r2SCAN+rVV10//rev-vdW-DF2 run on CO adsorbed on Rh(111), simulation cell of 1.01 nm² in the surface plane (remark: the slab's lower magnetic state isn't used) finished: mean energy of adsorption per adsorbed species at 1.0 nm⁻² (more negative = stronger binding, zero = unbound) = -2.30 eV, mean energy of adsorption per adsorbed species at 4.0 nm⁻² (more negative = stronger binding, zero = unbound) = -2.26 eV, mean energy of adsorption per adsorbed species at 6.0 nm⁻² (more negative = stronger binding, zero = unbound) = -2.22 eV, mean energy of adsorption per adsorbed species at 7.9 nm⁻² (more negative = stronger binding, zero = unbound) = -2.19 eV, mean energy of adsorption per adsorbed species at 9.9 nm⁻² (more negative = stronger binding, zero = unbound) = -2.13 eV, mean energy of adsorption per adsorbed species at 11.9 nm⁻² (more negative = stronger binding, zero = unbound) = -2.07 eV
r2SCAN+rVV10//rev-vdW-DF2 run on NH3/IrSi(011), Si-terminated (axes b < a < c), simulation cell of 1.57 nm² in the surface plane (remark: not checked against measurements) finished: mean energy of adsorption per adsorbed species at 0.6 nm⁻² (more negative = stronger binding, zero = unbound) = -1.49 eV, mean energy of adsorption per adsorbed species at 2.5 nm⁻² (more negative = stronger binding, zero = unbound) = -1.29 eV, mean energy of adsorption per adsorbed species at 3.8 nm⁻² (more negative = stronger binding, zero = unbound) = -1.04 eV
rev-vdW-DF2 run on PF3 adlayer on the Ni/Si-terminated NiSi(111) surface, simulation cell of 1.16 nm² in the surface plane (remark: not checked against measurements; the surface itself rearranges; at best metastable in rev-vdW-DF2; a forced packing, past saturation) finished: mean energy of adsorption per adsorbed species at 6.0 nm⁻² (more negative = stronger binding, zero = unbound) = -0.26 eV
r2SCAN+rVV10//rev-vdW-DF2 run on an adlayer of NO on Si/Ti-terminated C54-TiSi2(131) (axes a < b < c), 1.11 nm² cell (remark: not checked against measurements; at best metastable in rev-vdW-DF2) finished: mean energy of adsorption per adsorbed species at 9.0 nm⁻² (more negative = stronger binding, zero = unbound) = -2.50 eV
rev-vdW-DF2 run on adsorbed layer of Zn atoms on Ru(0001), simulation cell of 1.02 nm² in the surface plane (remark: not checked against measurements; lies above a mixture of thinner and denser layers in rev-vdW-DF2) finished: mean energy of adsorption per adsorbed species at 3.9 nm⁻² (more negative = stronger binding, zero = unbound) = -1.71 eV, mean energy of adsorption per adsorbed species at 5.9 nm⁻² (more negative = stronger binding, zero = unbound) = -1.72 eV, mean energy of adsorption per adsorbed species at 7.9 nm⁻² (more negative = stronger binding, zero = unbound) = -1.76 eV, mean energy of adsorption per adsorbed species at 9.8 nm⁻² (more negative = stronger binding, zero = unbound) = -1.77 eV, mean energy of adsorption per adsorbed species at 11.8 nm⁻² (more negative = stronger binding, zero = unbound) = -1.82 eV, mean energy of adsorption per adsorbed species at 13.8 nm⁻² (more negative = stronger binding, zero = unbound) = -1.85 eV
rev-vdW-DF2 run on AlCl adlayer on the Al/Rh-terminated RhAl(110) surface, simulation cell of 1.01 nm² in the surface plane (remark: not checked against measurements) finished: mean energy of adsorption per adsorbed species at 1.0 nm⁻² (more negative = stronger binding, zero = unbound) = -3.03 eV, mean energy of adsorption per adsorbed species at 3.0 nm⁻² (more negative = stronger binding, zero = unbound) = -3.06 eV, mean energy of adsorption per adsorbed species at 4.0 nm⁻² (more negative = stronger binding, zero = unbound) = -3.05 eV, mean energy of adsorption per adsorbed species at 4.9 nm⁻² (more negative = stronger binding, zero = unbound) = -3.01 eV, mean energy of adsorption per adsorbed species at 5.9 nm⁻² (more negative = stronger binding, zero = unbound) = -2.99 eV, mean energy of adsorption per adsorbed species at 6.9 nm⁻² (more negative = stronger binding, zero = unbound) = -2.94 eV
rev-vdW-DF2 run on CO-covered Al-terminated θ-CuAl2(001), simulation cell of 1.46 nm² in the surface plane (remark: not checked against measurements; the surface itself rearranges; at best metastable in rev-vdW-DF2; lies above a mixture of thinner and denser layers in rev-vdW-DF2) finished: mean energy of adsorption per adsorbed species at 8.2 nm⁻² (more negative = stronger binding, zero = unbound) = -0.83 eV, mean energy of adsorption per adsorbed species at 13.7 nm⁻² (more negative = stronger binding, zero = unbound) = -0.57 eV
optB88-vdW//rev-vdW-DF2 run on adlayer of AlF on the Al termination of Al3Ti(110), simulation cell of 1.4 nm² in the surface plane (remark: not checked against measurements; lies above a mixture of thinner and denser layers in rev-vdW-DF2) finished: mean energy of adsorption per adsorbed species at 4.3 nm⁻² (more negative = stronger binding, zero = unbound) = -1.84 eV
rev-vdW-DF2 run on adlayer of iPr-dad on Al/Ni-terminated NiAl(110), 1.64 nm² cell, iPr-dad: 1,4-diisopropyl-1,4-diazabutadiene (remark: not checked against measurements) finished: mean energy of adsorption per adsorbed species at 0.6 nm⁻² (more negative = stronger binding, zero = unbound) = -2.15 eV, mean energy of adsorption per adsorbed species at 1.2 nm⁻² (more negative = stronger binding, zero = unbound) = -2.12 eV, mean energy of adsorption per adsorbed species at 1.8 nm⁻² (more negative = stronger binding, zero = unbound) = -1.98 eV, mean energy of adsorption per adsorbed species at 2.4 nm⁻² (more negative = stronger binding, zero = unbound) = -1.31 eV
rev-vdW-DF2 run on chd (1,3-cyclohexadiene) adsorbed on Ir(211), 1.82 nm² cell, chd: 1,3-cyclohexadiene (remark: not checked against measurements) finished: mean energy of adsorption per adsorbed species at 0.5 nm⁻² (more negative = stronger binding, zero = unbound) = -3.43 eV, mean energy of adsorption per adsorbed species at 1.1 nm⁻² (more negative = stronger binding, zero = unbound) = -3.39 eV, mean energy of adsorption per adsorbed species at 1.6 nm⁻² (more negative = stronger binding, zero = unbound) = -3.33 eV, mean energy of adsorption per adsorbed species at 2.2 nm⁻² (more negative = stronger binding, zero = unbound) = -3.29 eV, mean energy of adsorption per adsorbed species at 2.7 nm⁻² (more negative = stronger binding, zero = unbound) = -2.63 eV, mean energy of adsorption per adsorbed species at 3.3 nm⁻² (more negative = stronger binding, zero = unbound) = -2.07 eV
RPBE//rev-vdW-DF2 run on PF3 adlayer on the Al/Co-terminated CoAl(110) surface, simulation cell of 0.91 nm² in the surface plane (remark: not checked against measurements; at best metastable in rev-vdW-DF2; a forced packing, past saturation) finished: mean energy of adsorption per adsorbed species at 7.7 nm⁻² (more negative = stronger binding, zero = unbound) = 0.84 eV
rev-vdW-DF2 run on CH3 adlayer on the Co/Si-terminated CoSi(100) surface, simulation cell of 1.17 nm² in the surface plane (remark: not checked against measurements; the surface itself rearranges) finished: mean energy of adsorption per adsorbed species at 11.1 nm⁻² (more negative = stronger binding, zero = unbound) = -1.59 eV, mean energy of adsorption per adsorbed species at 11.9 nm⁻² (more negative = stronger binding, zero = unbound) = -1.44 eV
rev-vdW-DF2 run on NO adlayer on the N/Ti-terminated TiN(100) surface, simulation cell of 1.07 nm² in the surface plane (remark: not checked against measurements) finished: mean energy of adsorption per adsorbed species at 0.9 nm⁻² (more negative = stronger binding, zero = unbound) = -1.90 eV, mean energy of adsorption per adsorbed species at 3.7 nm⁻² (more negative = stronger binding, zero = unbound) = -1.65 eV, mean energy of adsorption per adsorbed species at 7.5 nm⁻² (more negative = stronger binding, zero = unbound) = -1.64 eV, mean energy of adsorption per adsorbed species at 9.3 nm⁻² (more negative = stronger binding, zero = unbound) = -1.63 eV, mean energy of adsorption per adsorbed species at 11.2 nm⁻² (more negative = stronger binding, zero = unbound) = -1.63 eV, mean energy of adsorption per adsorbed species at 15.8 nm⁻² (more negative = stronger binding, zero = unbound) = -1.35 eV
RPBE//rev-vdW-DF2 run on adlayer of NH3 on the Al termination of Al3Ta(110), simulation cell of 1.4 nm² in the surface plane (remark: not checked against measurements) finished: mean energy of adsorption per adsorbed species at 0.7 nm⁻² (more negative = stronger binding, zero = unbound) = -0.55 eV, mean energy of adsorption per adsorbed species at 2.9 nm⁻² (more negative = stronger binding, zero = unbound) = -0.38 eV, mean energy of adsorption per adsorbed species at 4.3 nm⁻² (more negative = stronger binding, zero = unbound) = -0.29 eV, mean energy of adsorption per adsorbed species at 5.7 nm⁻² (more negative = stronger binding, zero = unbound) = -0.16 eV
rev-vdW-DF2 run on overlayer of C2H4 on Si-terminated MnP-type RhSi(011) (axes b < a < c), simulation cell of 1.58 nm² in the surface plane (remark: not checked against measurements; a forced packing, past saturation; lies above a mixture of thinner and denser layers in rev-vdW-DF2) finished: mean energy of adsorption per adsorbed species at 5.7 nm⁻² (more negative = stronger binding, zero = unbound) = -0.81 eV
r2SCAN+rVV10//rev-vdW-DF2 run on adlayer of CH3 on the Si termination of Mo5Si3(110), simulation cell of 1.01 nm² in the surface plane (remark: not checked against measurements; the surface itself rearranges; a forced packing, past saturation) finished: mean energy of adsorption per adsorbed species at 14.9 nm⁻² (more negative = stronger binding, zero = unbound) = -0.82 eV
rev-vdW-DF2 run on NO adsorbed on Ni(111), simulation cell of 0.85 nm² in the surface plane (remark: not checked against measurements; lies above a mixture of thinner and denser layers in rev-vdW-DF2) finished: mean energy of adsorption per adsorbed species at 10.6 nm⁻² (more negative = stronger binding, zero = unbound) = -2.45 eV
optB88-vdW//rev-vdW-DF2 run on adlayer of iPr-dad on Ni-terminated δ-Ni2Si(100) (axes b < a < c), 1.57 nm² cell, iPr-dad: 1,4-diisopropyl-1,4-diazabutadiene (remark: not checked against measurements) finished: mean energy of adsorption per adsorbed species at 0.6 nm⁻² (more negative = stronger binding, zero = unbound) = -2.63 eV, mean energy of adsorption per adsorbed species at 1.3 nm⁻² (more negative = stronger binding, zero = unbound) = -2.61 eV, mean energy of adsorption per adsorbed species at 2.5 nm⁻² (more negative = stronger binding, zero = unbound) = -1.56 eV
rev-vdW-DF2 run on NO adsorbed on Mo(110), simulation cell of 1.12 nm² in the surface plane (remark: lies above a mixture of thinner and denser layers in rev-vdW-DF2) finished: mean energy of adsorption per adsorbed species at 16.0 nm⁻² (more negative = stronger binding, zero = unbound) = -2.35 eV
optB88-vdW//rev-vdW-DF2 run on CO adsorbed on Co(0001), simulation cell of 0.85 nm² in the surface plane (remark: not checked against measurements; the surface itself rearranges; a forced packing, past saturation) finished: mean energy of adsorption per adsorbed species at 16.5 nm⁻² (more negative = stronger binding, zero = unbound) = -1.01 eV
optB88-vdW//rev-vdW-DF2 run on CO adlayer on the Ru/Si-terminated RuSi(110) surface (CsCl structure), simulation cell of 0.97 nm² in the surface plane (remark: not checked against measurements) finished: mean energy of adsorption per adsorbed species at 1.0 nm⁻² (more negative = stronger binding, zero = unbound) = -1.72 eV, mean energy of adsorption per adsorbed species at 4.1 nm⁻² (more negative = stronger binding, zero = unbound) = -1.67 eV, mean energy of adsorption per adsorbed species at 6.2 nm⁻² (more negative = stronger binding, zero = unbound) = -1.60 eV, mean energy of adsorption per adsorbed species at 8.2 nm⁻² (more negative = stronger binding, zero = unbound) = -1.52 eV, mean energy of adsorption per adsorbed species at 9.3 nm⁻² (more negative = stronger binding, zero = unbound) = -1.37 eV, mean energy of adsorption per adsorbed species at 10.3 nm⁻² (more negative = stronger binding, zero = unbound) = -1.23 eV
r2SCAN+rVV10//rev-vdW-DF2 run on adlayer of CO on the Si termination of TaSi2(10-12), simulation cell of 1.53 nm² in the surface plane (remark: not checked against measurements; at best metastable in rev-vdW-DF2; lies above a mixture of thinner and denser layers in rev-vdW-DF2) finished: mean energy of adsorption per adsorbed species at 11.8 nm⁻² (more negative = stronger binding, zero = unbound) = -0.83 eV
rev-vdW-DF2 run on an adlayer of C6H6 on Al-terminated γ-TiAl(110), 1.37 nm² cell (remark: not checked against measurements) finished: mean energy of adsorption per adsorbed species at 0.7 nm⁻² (more negative = stronger binding, zero = unbound) = -0.48 eV, mean energy of adsorption per adsorbed species at 1.5 nm⁻² (more negative = stronger binding, zero = unbound) = -0.48 eV, mean energy of adsorption per adsorbed species at 2.2 nm⁻² (more negative = stronger binding, zero = unbound) = -0.47 eV, mean energy of adsorption per adsorbed species at 2.9 nm⁻² (more negative = stronger binding, zero = unbound) = -0.49 eV
rev-vdW-DF2 run on adlayer of CH3 on the Si termination of CoSi2(111), simulation cell of 1.12 nm² in the surface plane (remark: not checked against measurements) finished: mean energy of adsorption per adsorbed species at 0.9 nm⁻² (more negative = stronger binding, zero = unbound) = -2.35 eV